Calculated properties

Task: estimate the r2SCAN-D4//ωB97X-D3(BJ) result for the gas-phase dissociative ionization e⁻ + ZrMeF → ZrMe⁺ + F + 2 e⁻ (remark: not checked against measurements; a ground state's spin is unsure).
Answer: thermodynamic threshold energy at 0 K 12.95 eV

Task: estimate the B2GP-PLYP-D3(BJ)//ωB97X-D3(BJ) result for the gas-phase dissociative electron attachment e⁻ + ZrEtCl2 → ZrCl2⁻ + C2H5 (remark: not checked against measurements).
Answer: thermodynamic threshold energy at 0 K 1.52 eV

Q: What does PBE0-D3(BJ)//ωB97X-D3(BJ) give for the reaction CoCl$_2$(NH$_3$)(g) + e⁻ → CoCl$_2$(g) + NH$_3$⁺(g) + 2e⁻ (remark: not checked against measurements)?
A: The thermodynamic threshold energy at 0 K is 11.13 eV.

Task: estimate the PBE0-D3(BJ)//ωB97X-D3(BJ) result for the reaction Te(CF$_3$)Cl(g) + e⁻ → Te(CF$_3$)(g) + Cl⁻(g) (remark: not checked against measurements).
Answer: thermodynamic threshold energy at 0 K -0.93 eV